Computed values

With GGA-PBEsol, we obtain for a neutral Cu interstitial in CdZn5S5Se [R3] (24-atom cell) (remark: doubtful) a total magnetization of the cell of 0.333 μ_B and a maximum local spin moment of 0.049 μ_B.
With TM, we obtain for a neutral missing In atom (VIn) (site 2 of 5) in In₅Ga₂As₇ [R3m] (42 atoms/cell) (remark: doubtful) a total magnetization of the cell of 0.001 μ_B and a maximum local spin moment of 0.045 μ_B.
Calculations on a neutral missing Cr atom (VCr) (site 1 of 2) in Cr₄SnSe₈ [R-3m] (26 atoms/cell) with HSE yield a total magnetization of the cell of 17.75 μ_B and a maximum local spin moment of 3.075 μ_B.
With GGA-PBEsol, we obtain for a Bi-on-S substitution (BiS) (3-fold site) in a sheet of Sc₂S₃ (substituted fraction x = 1/21) a total magnetization of the cell of 1 μ_B and a maximum local spin moment of 0.322 μ_B.
Calculations on a Cu-on-Ti substitution (CuTi) in geikielite (MgTiO₃) [R-3] (Cu doping level: 25%) with TPSS yield a total magnetization of the cell of 1 μ_B and a maximum local spin moment of 0.439 μ_B.
With GGA-PBEsol, we obtain for a neutral missing P atom (VP) in PBr₅ [Pbcm] (48 atoms/cell) a total magnetization of the cell of 1 μ_B and a maximum local spin moment of 0.227 μ_B.
With AM05, we obtain for a Sn-on-Fe substitution (SnFe) in calcite-type FeBO₃ [R-3c] (substituted fraction x = 1/8) (remark: doubtful: the moment doesn't fit the electron count, so bands are partly filled on this k-mesh) a total magnetization of the cell of 4.345 μ_B and a maximum local spin moment of 3.797 μ_B.
With r2SCAN+rVV10, we obtain for a Fe-on-Mn substitution (FeMn) in orthorhombic KMnF₃ [Pnma] (substituted fraction x = 1/8) (remark: not the ground state) a total magnetization of the cell of 39 μ_B and a maximum local spin moment of 4.435 μ_B.
With PBEsol+U, we obtain for an Al-on-Ti substitution (AlTi) in ZnTiF₆ [P-31c] (substituted fraction x = 1/6) a total magnetization of the cell of 0.991 μ_B and a maximum local spin moment of 0.092 μ_B.
With OFR2, we obtain for a neutral S-on-Bi antisite in ScBi2S4Br [C2/m] (48-atom cell) a total magnetization of the cell of 1.005 μ_B and a maximum local spin moment of 0.203 μ_B.
With r²SCAN, we obtain for a B-on-Si substitution (BSi) (site 1 of 2) in MgZnSiO₄ [Cm] (substituted fraction x = 1/4) a total magnetization of the cell of 1 μ_B and a maximum local spin moment of 0.340 μ_B.
Calculations on neutral antisite U on the Ba sublattice (UBa) in Ba₂UZnO₆ [Fm-3m] (40 atoms/cell) with MS-B86bl yield a total magnetization of the cell of 4 μ_B and a maximum local spin moment of 1.480 μ_B.
With r2SCAN+rVV10, we obtain for W substituting for In in InGaZnO4 [R3m] (1 in 4) a total magnetization of the cell of 2.902 μ_B and a maximum local spin moment of 1.636 μ_B.
Calculations on a Mn-on-Si substitution (MnSi) in ordered Ge₀.₈₇₅Si₀.₁₂₅ [P1] (substituted fraction x = 1/4) with GGA-PBEsol yield a total magnetization of the cell of 3 μ_B and a maximum local spin moment of 3.060 μ_B.
With r²SCAN, we obtain for a Sb-on-Te substitution (SbTe) (5-fold site) in CsRbTe₃ [Cc] (substituted fraction x = 1/18) a total magnetization of the cell of 1 μ_B and a maximum local spin moment of 0.228 μ_B.
Calculations on a Sn-on-Al substitution (SnAl) in H₆AlO₄I [C2/c] (substituted fraction x = 1/4) with r2SCAN+D3(BJ) yield a total magnetization of the cell of 1 μ_B and a maximum local spin moment of 0.237 μ_B.